HSE06 predicts that NaAlSe2(010) in C2/c, monoclinic (13.2 Å thin film) has an average distance from each atom to its closest neighbor of 2.540 Å, an extent of the slab's atomic coordinates along the surface normal of 11.78 Å and a closest atom–atom distance of 2.393 Å. MS-PBEl gives Na2ZrCl6 in R-3, rhombohedral a reciprocal of the direction-averaged inverse hole effective mass of 1.330 mₑ. PET-OMAD-S (machine-learned potential) gives Ta3Ti3In2 in I4mm, tetragonal a volume per atom of 18 Å3/atom. r2SCAN+D3(BJ)-ATM gives Li2NbO3(010) in C2/m, monoclinic (13.2 Å thin film) an E_vac − E_VBM of 3.9 eV. HISS gives a two-dimensional structure of AgInP2Se6 in P-31c, trigonal (1 ML) a theoretical band gap of 2.3 eV. r2SCAN+rVV10 predicts that a neutral Ni vacancy (site 5 of 7) in CoNi7Ge4 in Pm (24-atom cell, from the pure elements) has an E_form of 0.7 eV. HSE06 gives a (100) slab of Ca2CuFeO3S (t ≈ 8 Å, outermost Fe atoms replaced with Al) a maximum spin magnetic moment on a single atom of 4.003 Bohr magnetons. r²SCAN predicts that Bi substituting for Mn in MnCr2SnO6 in R3 (1 in 4) has a net spin magnetization integrated over the cell of 10 Bohr magnetons and a maximum spin magnetic moment on a single atom of 4.285 Bohr magnetons. HSE06 gives K2WO3S in P-1 a unit-cell parameter a of 13.04 Å, a unit-cell parameter b of 6.240 Å and a c-axis length of 7.803 Å. PBEsol gives K2CaBr4 in C2/m (remark: without LO-TO splitting) a highest-frequency Γ mode without LO–TO splitting of 209 cm⁻¹. HSE06 predicts that SrSn4(110) in Cmcm, orthorhombic (13.7 Å thin film) (remark: doubtful: it includes the strain energy of another functional's geometry) has a surface energy γ of 0.5 J/m2. LDA predicts that a neutral N interstitial in TiVGe in I4/mmm (30-atom cell, from the pure elements) (remark: doubtful: it includes the strain energy of another functional's geometry) has an E_form of -3.5 eV.